Simulation summary

Compound	System	Method	Remark	Binding energy Eb of the silicon 2p3/2 level with respect to the vacuum level of the surface without adsorbates (calibrated to one measured line) [eV]
fluorinated m-HfO₂(-111) at a coverage of 18.3 F atoms nm⁻²	Si atom (bonded to H and 3 N) of intact adsorbed SiH(NMe2)3, coverage 0.76 per nm²	r2SCAN ΔSCF on r2SCAN+rVV10 geometries	its lab check passed, but had no case like this; the surface is metastable, as it has a lower form; a bond of the surface opens	109.17